| Crystal | Theory | Remark | Adatom adsorption energy E_ads (gas-phase atom as zero, negative if bound) [eV] |
|---|---|---|---|
| a single Y adatom on Au(111) | DFT (PBEsol) | the same calculation in r2SCAN+rVV10 missed its lab check on metal adatoms | -5.219 |
| isolated Zn adatom on Zr(0001) | r²SCAN+rVV10 | this method missed its lab check on metal adatoms; the slab's magnetism may be an artefact | -1.854 |
| isolated Fe adatom on Cu(100) | r²SCAN+rVV10 | this method missed its lab check on metal adatoms | -3.173 |
| individual Fe atom on an uncovered TiC(100) substrate | r²SCAN+rVV10 | this method missed its lab check on metal adatoms | -3.020 |